According to r²SCAN, GePd4Sn3Sr2 [P-4m2, no. 115] has a Sr 4d projected DOS at the Fermi level (states/eV per Sr atom) of 0.46, a Pd 4d projected DOS at the Fermi level (states/eV per Pd atom) of 0.27, a Sn 5s projected DOS at the Fermi level (states/eV per Sn atom) of 0.055, a Sn 5p projected DOS at the Fermi level (states/eV per Sn atom) of 0.60, a Ge 4s projected DOS at the Fermi level (states/eV per Ge atom) of 0.072 and a Ge 4p projected DOS at the Fermi level (states/eV per Ge atom) of 0.51.

According to r²SCAN, Ba3Lu2O9Os [P-3m1, no. 164] has a Ba 5d projected DOS at the Fermi level (states/eV per Ba atom) of 0.075, a Lu 5d projected DOS at the Fermi level (states/eV per Lu atom) of 0.032, a Lu 4f projected DOS at the Fermi level (states/eV per Lu atom) of 0.034, an Os 5d projected DOS at the Fermi level (states/eV per Os atom) of 2.66 and an O 2p projected DOS at the Fermi level (states/eV per O atom) of 0.32.

According to r²SCAN, HfMn4Ni15 [P4/mmm] has a Hf 5d projected DOS at the Fermi level (states/eV per Hf atom) of 0.21, a Mn 3d projected DOS at the Fermi level (states/eV per Mn atom) of 0.16 and a Ni 3d projected DOS at the Fermi level (states/eV per Ni atom) of 0.40.

According to r²SCAN, La2RhCuZn4 [Amm2] has a La 5d projected DOS at the Fermi level (states/eV per La atom) of 0.72, a La 4f projected DOS at the Fermi level (states/eV per La atom) of 0.10, a Rh 4d projected DOS at the Fermi level (states/eV per Rh atom) of 0.32, a Cu 3d projected DOS at the Fermi level (states/eV per Cu atom) of 0.055 and a Zn 3d projected DOS at the Fermi level (states/eV per Zn atom) of 0.009.

According to r²SCAN, HfMn9Ta2 [R-3m, no. 166] has a Hf 5d projected DOS at the Fermi level (states/eV per Hf atom) of 0.56, a Ta 5d projected DOS at the Fermi level (states/eV per Ta atom) of 0.79 and a Mn 3d projected DOS at the Fermi level (states/eV per Mn atom) of 0.52.

According to r²SCAN, Ca2NRuZn [P4/mmm, no. 123] has a Ca 3d projected DOS at the Fermi level (states/eV per Ca atom) of 0.38, a Ru 4d projected DOS at the Fermi level (states/eV per Ru atom) of 0.61, a Zn 3d projected DOS at the Fermi level (states/eV per Zn atom) of 0.004 and a N 2p projected DOS at the Fermi level (states/eV per N atom) of 0.20.

At the r2SCAN+rVV10 level, K3NpSe6Sn2 [C2/m, no. 12] shows a Np 6d projected DOS at the Fermi level (states/eV per Np atom) of 0.15, a Np 5f projected DOS at the Fermi level (states/eV per Np atom) of 0.53, a Sn 5s projected DOS at the Fermi level (states/eV per Sn atom) of 0.47, a Sn 5p projected DOS at the Fermi level (states/eV per Sn atom) of 0.019 and a Se 4p projected DOS at the Fermi level (states/eV per Se atom) of 0.33.

At the r²SCAN level, Cr4ScZr [I-4m2, no. 119] shows a Sc 3d projected DOS at the Fermi level (states/eV per Sc atom) of 1.25, a Zr 4d projected DOS at the Fermi level (states/eV per Zr atom) of 1.35 and a Cr 3d projected DOS at the Fermi level (states/eV per Cr atom) of 0.74.